Calculated properties

## P21/c monoclinic phase of ZrO$_{2}$ with Sn dopants occupying 6.25% of cation sites, epitaxial constraint: polar phase (001), biaxial strain +2%, orientation of lowest energy for this phase, 1 SQS, Zr$_{30}$Sn$_{2}$O$_{64}$
r²SCAN+rVV10 results
Q$_{Bader}$(Sn), mean: 2.60 e
Q$_{Bader}$(Zr), mean: 2.69 e
Q$_{Bader}$(O), mean: -1.34 e